First-principles data

- ScSbSe2Te [R3m], +1.5% uniaxial strain along [1-100]: HSEsol computed lowest direct bandgap 0.712 eV
- hexagonal GeSb$_4$Te$_7$, -1.6% biaxial strain parallel to (0001): HSE06@PBE (remark: doubtful: the step to a band edge, which was taken from another method's bands, may not hold here) computed band gap 0.4 eV [expt.: GeSb4Te7 (amorphous): optical gap 0.5 eV (film, optical transmission)]
- Cd$_4$SnSe$_4$Te [R3m]: LDA (remark: doubtful: it includes the strain energy of another functional's geometry) ΔE$_f$ -0.4 eV per atom
- SiHfCN [P4/mmm]: RPBE DOS near E$_F$ (about ±0.2 eV) 0.288 states/eV per atom, average band velocity magnitude at E$_F$ 7.795 10⁵ m/s
- Cd$_2$Hg$_2$S$_3$Se [P3m1]: PBE (remark: doubtful) shear modulus (VRH average) 14.14 GPa, Hill-averaged Young's modulus 38.66 GPa, elastic modulus C$_{11}$ 68.81 GPa, elastic modulus C$_{12}$ 43.72 GPa, elastic modulus C$_{13}$ 32.99 GPa, elastic modulus C$_{33}$ 79.66 GPa
- tetragonal GeO$_2$, +1.6% biaxial strain parallel to (001): HSE06@PBE computed lowest direct bandgap 3.722 eV [expt.: unstrained GeO2 (rutile, P42/mnm): band gap 4.68 eV]
- In$_8$Se$_5$S$_3$ [Cm]: HSE06@PBE computed band gap 1.2 eV
- SnGe4SeTe4 [R3m], -2.4% biaxial strain in the (0001) plane: rVV10 lattice parameter c 57.19 angstrom, crystal density 5.762 g/cc, average nearest-neighbor distance 2.844 angstrom, minimum first-shell coordination distance d$_{min}$ of Se 2.840 angstrom, longest Se bond length in the first coordination shell 3.211 angstrom, strain along the (0001) plane normal 2.985 %
- Zn$_4$SnSiO$_8$ [I$\bar{4}$]: rigid-ion Morse (force field) bulk modulus K 121 GPa
- InAlN$_2$ [R$\bar{3}$m], +1% biaxial strain parallel to (0001): PBEsol total (electronic + ionic) dielectric constant 31
- FeB-type TiSi [Pnma], [010] axis strained uniaxially by -1.6%: PET-OMat-S (machine-learned potential) atomic volume 15 A^3/atom
- Cs$_2$RbVO$_3$ [P2$_1$/c]: r2SCAN highest spin moment of any atom 1.660 Bohr magnetons
- Cs$_4$HfSnCl$_{12}$ [R$\bar{3}$m], -3% biaxial strain parallel to (10$\bar{1}$0): PBEsol atomic volume 30 A^3/atom
- SrBaRu2O6 [Fm-3m], -3% biaxial strain in the (001) plane: SevenNet-0 (machine-learned potential) atomic volume 13 A^3/atom
- TaNb$_3$As$_2$Bi$_2$ [Cm]: PBEsol minimum first-shell coordination distance d$_{min}$ of Ta 2.571 angstrom, longest Ta bond length in the first coordination shell 2.896 angstrom
- Cr$_4$OS$_3$Cl$_4$ [Pmm2]: rev-vdW-DF2 ΔE$_f$ -1.1 eV per atom
- Ca$_4$PSbO [Amm2], ordering with Amm2 symmetry, 67% of pairs unlike: RPBE computed band gap 1.1 eV
- HfSeTe [P$\bar{6}$m2], -1% biaxial strain parallel to (0001): rev-vdW-DF2 (remark: doubtful) DOS near E$_F$ (about ±0.2 eV) 0.361 states/eV per atom
- hexagonal Laves phase HfFe$_2$: SCAN computed band gap 0.0 eV
- ZnO, [0001] axis strained uniaxially by +3%: GW (G0W0@PBE) computed band gap 1.9 eV [expt.: unstrained ZnO (P63mc): band gap 3.4 eV (0 K)]
- ZrW$_3$TiC$_5$ [R3m], P = 12 GPa: SevenNet-l3i5 (machine-learned potential) atomic volume 11 A^3/atom
- corundum-type Rh$_2$O$_3$, +3% biaxial strain parallel to (0001): PW91 (remark: doubtful: the gap is so narrow that the bands may be inverted) directional harmonic mean hole mass ⟨1/m$_h$*⟩⁻¹ 1.983 m_0
- GeTe, sheet: LDA (remark: doubtful) electron band mass 0.10 m_0
- ZrTaMn [Imma], -1% biaxial strain parallel to (010): PET-OMAD-S (machine-learned potential) ΔE vs. the undeformed cell 2.483 meV atom⁻¹, average in-plane normal stress (+ tensile, − compressive) -2.559 GPa